DFT results

| Crystal | Symmetry | Method | Net magnetic moment [μB per atom] |
|---|---|---|---|
| tetragonal SrAgTeF | P4/nmm, No. 129 | DFT-r2SCAN | 0.00 |